First-principles data

Task: estimate the one-shot HSE06 on r²SCAN+rVV10 orbitals and geometries result for a free-standing (110) film of 8 cation layers cut from monoclinic (P21/c) HfO2 (with 1 × (3 O replaced by 2 N) on each face per 38 Å² cell) (remark: not checked against measurements).
Answer: surface energy (mean of both faces, relative to the crystal and free NH3 and H2O at 0 K) 3.47 J/m², energy relative to the bulk monoclinic (P21/c) phase and free NH3 and H2O at 0 K 1024.1 meV per cation, energy change from the bare film (per 3 O replaced by 2 N, taking up NH3 and giving off H2O, negative if favorable) 4.610 eV and change in ionisation energy from the bare film (from the bulk band edge, mean of both faces) 0.07 eV

Q: What does r²SCAN on r²SCAN+rVV10 geometries give for a free-standing (001) slab of monoclinic (P21/c) Hf0.5Zr0.5O2 with 6 cation layers (alternating Hf/Zr planes, 1 extra O in peroxide form per face per 27 Å² cell) (remark: not checked against measurements)?
A: The surface energy (mean of both faces, relative to the crystal and free O2 at 0 K) is 1.73 J/m², the energy relative to the bulk monoclinic (P21/c) phase and free O2 at 0 K is 478.7 meV per cation, the energy of the crystal that it was cut from relative to the bulk monoclinic (P21/c) phase is 0.3 meV per cation, the energy change from the bare film (per O added as a peroxide, taking up O2, negative if favorable) is 0.098 eV and the magnitude of the difference between its faces' vacuum levels is 0.33 eV.

Task: estimate the r²SCAN+rVV10 result for a free-standing (111) slab of monoclinic (P21/c) ZrO2 with 4 cation layers (clean surface) (remark: not checked against measurements).
Answer: surface energy (mean of both faces) 1.56 J/m², energy relative to the bulk monoclinic (P21/c) phase 603.1 meV per cation and magnitude of the difference between its faces' vacuum levels 0.00 eV

Q: What does one-shot HSE06 on r²SCAN+rVV10 orbitals and geometries give for anatase TiO2 (112) (bulk I41/amd, free-standing slab, 6 cation layers) (adsorbate: O as peroxide, atoms added per face per cell: 1, cell area: 29 Å²) (remark: not checked against measurements)?
A: The surface energy (mean of both faces, relative to the crystal and free O2 at 0 K) is 1.18 J/m², the energy change from the bare film (per O added as a peroxide, taking up O2, negative if favorable) is 0.580 eV and the change in ionisation energy from the bare film (from the bulk band edge, mean of both faces) is 0.08 eV.